Computed values

dried a-SiO<sub>2</sub> slab with a free OH coverage of 1.4 nm⁻² and strained Si exposed at the surface, Al atom (in CH3AlCl; bonded to C and Cl, and to O of the surface) of reacted AlMe2Cl (split into CH3AlCl (on O) and CH3 (on Si)), coverage 0.69 per nm²
functional: r2SCAN ΔSCF on r2SCAN+rVV10 geometries
remark: its lab check passed, but had no case like this; one small patch, and a learned potential made the glass; the surface is metastable, as it has a lower form; its calibration, in a metal, may not carry over; other products may be lower
Al 2p3/2 BE (vs. E<sub>vac</sub> of the adsorbate-free surface, one-point calibration to experiment): 80.89 eV